DFT results

At the RPBE//r²SCAN+rVV10 level, the removal of one surface atom as NH3(g) on structurally rearranged NH$_2$- and NH-functionalized amorphous Si$_3$N$_4$ that has adsorbed 5.2 HF molecules per square nanometer (1.16 nm² supercell) (remark: not checked against measurements; a rebuilt layer, which a real surface needn't reach; an upper bound; one patch of a glass that a learned potential made; the starting surface has a lower form) shows an E$_{rem}$, lowest value among the sites found, any ligands sourced from the surface of 0.14 eV.